LAK on r2SCAN geometries run on amorphous In-Ga oxide (In:Ga = 2:1), H atom (of a hydroxyl; nearest O at 0.990 and 1.84 Å; its O has Ga at 1.96 Å (which has 5 O), Ga at 2.28 Å (5 O), In at 2.28 Å (6 O)) at interstitial H (charge +1; as a hydroxyl; nearest metals Ga at 2.4 Å, In at 2.6 Å, Ga at 2.7 Å, In at 2.7 Å and Ga at 2.8 Å) (remark: such values missed their lab check, which had only other elements; a learned potential made the glass) finished: ²H quadrupolar coupling constant (C_Q) = 0.218 MHz, asymmetry parameter η of the electric field gradient tensor = 0.07
PBEsol on r2SCAN+rVV10 geometries run on ferroelectric o-phase (Pca21) Hf0.5Zr0.5O2 (001) layer between two grounded Ta-terminated TaN (111) contacts, 8 cation planes thick, ordered alloy, rock-salt TaN strained to fit the film, abrupt single-domain model, polarization counted from cubic fluorite, with 1/2 O removed and 1/2 N added for each outermost cation at its top interface, polarized toward the top interface (remark: the same calculation in HSE06 missed its lab check; an electrode reconstructed; a band edge is near the Fermi level in r2SCAN+rVV10, so carriers may spill into the film; electrons in the film probably pin an interface's barrier) finished: n-type Schottky barrier with polarisation pointing away from the interface = 0.76 eV, electron barrier height for polarization directed toward the interface = 0.19 eV, p-type SBH (polarization away from the interface) = 3.26 eV, Schottky barrier for holes ΦBp (P toward the contact) = 3.84 eV
r2SCAN+rVV10//rev-vdW-DF2 run on reaction of adsorbed PtF with adsorbed H to give adsorbed Pt and adsorbed HF on the (111) surface of platinum (remark: this method puts whole depositions too far uphill) finished: energy change of the surface reaction, each species adsorbed on its own = 0.52 eV
r²SCAN run on Ti2N (dititanium nitride) (space group No. 136), gallium atom occupying a nitrogen lattice site (remark: not checked against measurements) finished: dissolution energy of Ga with bulk Ga and N2 as reference states = 6.77 eV
rev-vdW-DF2 run on decomposition of surface-bound Ir(CH2CHCH2)(CO)3 to surface-bound Ir(CH2CHCH)(CO)3 and H on Ir(211) with 2.2 coadsorbed CH2CHCH2 per nm², 1.82 nm² cell (remark: this method missed its lab check on clean surfaces' barriers; it binds differently on the clean surface) finished: ΔETS relative to the clean surface (gas-phase reference for both) = 0.24 eV
one-shot HSE06 on r2SCAN+rVV10 orbitals and geometries run on freestanding (112)-oriented tetragonal ZrO2 (P42/nmc) thin film with a thickness of 8 cation layers, indexed on a 3.6 × 3.6 × 5.2 Å cell, with 1 NH3 taken up on each face per 37 Å² cell (remark: not checked against measurements; the bare film is only metastable; it may have no barrier to the lower form; only metastable) finished: average adsorption energy E_ads per NH3 molecule, referenced to the clean slab (negative if favourable) = -1.397 eV
r2SCAN + Kubo-Greenwood on PBEsol geometries run on TiSi2 (titanium disilicide) (space group No. 70), randomly distributed substitutional V on Ti sites, 11.9 per 100 lattice sites, or 36% of the Ti sites, atoms at rest, averaged over directions (remark: the extrapolation to zero broadening is over 20% unsure) finished: residual resistivity ρ0 = 39.1 micro-ohm cm, concentration-normalised residual resistivity of the defects = 3.3 μΩ cm per % of sites
RPBE ΔSCF on r2SCAN+rVV10 geometries run on clean TiN(100) surface, surface Ti atom (bonded to 5 N, and to N of the adsorbate; 0.1 Å below the adsorbate-free surface's top heavy atom; one of 2 alike) beside the adsorbed product of the step SiH2(NEt2)2 → SiH2(NEt2)* + NEt2*, coverage 0.86 per nm² (remark: its lab check passed, but had no case like this; the program warned about the relaxation's electronic state; the product may have lower forms) finished: Ti 2p3/2 binding energy shift relative to the substrate peak = 0.02 eV
HSE06 ΔSCF on r2SCAN+rVV10 geometries run on aminated monoclinic HfO2(001) slab with 3.8 NH2 and 3.8 OH per nm², both in bridge sites, F atom (bonded to 2 Hf of the surface) of reacted HF (split into F (on Hf) and H (on N)), coverage 0.95 per nm² (remark: not checked against measurements; the surface is metastable, as it has a lower form; other products may be lower) finished: ΔBE(F 1s) vs. F bonded to H in HF(g) = -5.06 eV
r²SCAN run on h-boron nitride, nitrogen vacancy adjacent to an aluminum atom occupying a boron lattice site, at the measured lattice, charge +1, atom: N with 2 B at 1.40 to 1.43 Å and 1 Al at 1.77 Å, 1.8 Å from the defect (remark: the vacancy's electrons may be shared out unevenly) finished: ground-state Bader charge of N = -2.24 e, change in N Bader charge relative to the perfect crystal = -0.02 e
r2SCAN-D4//ωB97X-D3(BJ) run on exchange reaction CrO2Cl2(g) + SiH3N(CH3)2(g) → CrO2(N(CH3)2)Cl(g) + SiH3Cl(g) (remark: not checked against measurements) finished: ΔHr(T = 298 K) = -69.3 kJ mol⁻¹
HSE run on wurtzite zinc oxide (space group No. 186), sulfur atom occupying an oxygen lattice site adjacent to a lithium atom occupying a zinc lattice site, charge 0, spin 1/2, about Cs symmetry, nucleus: Zn with 3 O at 1.94 to 1.95 Å and 1 S at 2.28 Å, 2.28 Å from the atom with the most spin, mean of 2 alike (remark: this charge is never the stable one; the isotropic part lacks core polarization) finished: isotropic hyperfine coupling constant of ⁶⁷Zn = -13.8 MHz, ⁶⁷Zn dipolar hyperfine coupling T (A∥ = a_iso + 2T) = -1.67 MHz
HSE run on cubic indium phosphide (space group No. 216), cadmium atom occupying an indium lattice site adjacent to a cadmium atom occupying an indium lattice site, charge -1, spin 1/2, about C2v symmetry, nucleus: Cd with 4 P at 2.54 to 2.60 Å, part of the defect, 2.6 Å from the atom with the most spin, mean of 2 alike (remark: probably depends on the cell's size; the isotropic part lacks core polarization) finished: ¹¹¹Cd isotropic hyperfine coupling constant = 152 MHz, b(¹¹¹Cd) [A∥ = a + 2b] = -21.0 MHz
ωB97M-V//ωB97X-D3(BJ) run on gaseous W(CH3)2Cl3 finished: multiplicity of the most stable spin state = 2
HSE06 ΔSCF run on orthorhombic Hf0.5Zr0.5O2(100) on amorphous SiO2, Zr atom (bonded to 7 O at 2.10 to 2.35 Å; 3.8 Å from the defect's centre; 1.3 Å into the orthorhombic Hf0.5Zr0.5O2 from the interface) at an O vacancy with added N (charge +5; 1.4 Å into the amorphous SiO2 from the interface) in a stack (remark: atoms' shifts narrowly missed their lab check; one small model of the interface; the alloy is an ordered stand-in; includes a wider rearrangement of the stack; atoms move off their sites) finished: change in the same atom's Zr 3d binding energy on introducing the defect = 1.83 eV
GGA-PBEsol run on vacancy-compensated Zn-doped Pca2₁ ZrO2, Zn on 3.12% of cation sites and vacancies on 1.56% of O sites, clamped to the polar phase's (111) plane at 0% biaxial strain, in its own lowest orientation, one quasi-random Zr31ZnO63 cell (remark: not checked against measurements) finished: energy referenced to the polar Pca21 film = 0.0 meV per formula unit
transition-state theory on RPBE//r2SCAN+rVV10 run on a-InGaZnO4 (6.9 OH/nm²), reaction O-H* + AlEt3 → O-AlEt2* + C2H6 (first ligand exchange), 1.16 nm² cell (remark: r2SCAN+rVV10 missed its lab check on barriers; one patch of a glass that a learned potential made) finished: decadic logarithm of the unimolecular rate constant (s⁻¹) for reaction of the adsorbed complex at 100 °C = 10.0, decadic logarithm of the unimolecular rate constant (s⁻¹) for reaction of the adsorbed complex at 200 °C = 10.5, decadic logarithm of the unimolecular rate constant (s⁻¹) for reaction of the adsorbed complex at 300 °C = 10.9, decadic logarithm of the unimolecular rate constant (s⁻¹) for reaction of the adsorbed complex at 400 °C = 11.1
ωB97M-V//r2SCAN+rVV10 run on ScF3(100) at its fivefold site, ligand transfer F* + TiCl4 → Cl* + TiFCl3, which hands Cl to a top Sc atom (originally bonded to 5 F; already with 1 Cl in place of as many F), 1.62 nm² cell (remark: not checked against measurements) finished: ΔE_ads before reaction (negative if bound) = -1.26 eV
LAK on r2SCAN+rVV10 geometries run on 2H-WSe2 (P63/mmc) with Mn on 4.17% of the W sites (6.7×10²⁰ cm⁻³), bulk layered crystal, periodic array of neutral dopants, at the undoped r2SCAN+rVV10 lattice, site symmetry mm2, no spin-orbit coupling (remark: not checked against measurements; another form is close in energy, and other methods may prefer it; the valence band edge is ill-defined) finished: average minority-spin Mn d-level energy in the conduction band above the valence-band edge = 2.02 eV, lower band edge of the minority-spin Mn d states inside the conduction band, above EV = 1.46 eV, top of the minority-spin Mn d-derived conduction-band states, measured from the valence band maximum = 2.33 eV, occupancy f of the Mn-d level in the CB (minority spin) = 0.0 %, on-site Mn contribution to the minority-channel Mn d state in the conduction band = 37 %
ωB97M-V/SMD//B3LYP-D4 run on first transition state in the aqueous oxidation of the Si-Ge bond of Si(GeH3)2(OH)-GeH3 (a cluster model of SiGe) by H2O2 with F⁻, 3 further explicit waters, etchant at 1 mol/L, its parts already together, multistep oxidation; at this point: Si-O forms and H transfer finished: bond order (Wiberg) of the Si–Ge linkage to the departing fragment = 0.92, q_IAO(central Si) = 0.75 e, IAO atomic charge on the departing Ge atom = 0.17 e, Wiberg index for the partially formed Si-O bond = 0.20
HSE run on HfZrO4 (HZO) (space group No. 7), yttrium atom occupying a hafnium lattice site adjacent to an aluminum atom occupying a zirconium lattice site, polar orthorhombic phase, Hf and Zr in alternate (001) planes, charge -1, spin 1/2, about C1 symmetry, nucleus: Zr with 7 O at 2.03 to 2.31 Å, 4.67 Å from the atom with the most spin (remark: this charge is never the stable one; the isotropic part is numerically unsure by about 3 MHz; the isotropic part lacks core polarization) finished: ⁹¹Zr Fermi contact term A_iso = -2.70 MHz
RPBE on r2SCAN geometries run on La on Ta's site in amorphous Cu50Ta50, mean over sites (remark: not checked against measurements; a learned potential made the glass; only 2 sites gave a value) finished: substitution energy relative to bulk La and bulk Ta = 1.68 eV
HSE06 ΔSCF on r2SCAN+rVV10 geometries run on OH/H-terminated Ge(100)-(2×1) (one of each per dimer, all OH on the same side of the dimer row), C atom (in C4H12NSi; bonded to 2 H, N and C; one of 2 alike) of the adsorbed product of the step O-H* + SiH2(NEt2)2 → O-SiH2(NEt2)* + HNEt2, coverage 0.78 per nm² (remark: not checked against measurements; the product may have lower forms) finished: C 1s XPS binding-energy shift from gaseous BDEAS C bonded to 2 H, N and C = -0.66 eV
TASK on r2SCAN geometries run on SnO2 (P42/mnm) with V on 4.17% of the Sn sites (1.1×10²¹ cm⁻³), periodic array of neutral dopants, at the undoped r2SCAN lattice, no spin-orbit coupling (remark: not checked against measurements) finished: calculated centre of the lowest majority-spin V d defect level in the gap relative to the valence-band edge = 1.20 eV, calculated bottom of the lowest majority-spin V d level in the gap (above the valence band edge) = 1.19 eV, calculated top of the lowest majority-spin V d level in the gap above the valence band edge = 1.20 eV, filling of the lowest majority-spin V d level in the forbidden gap = 100 %, share on V of the lowest majority-spin V d level in the gap = 84 %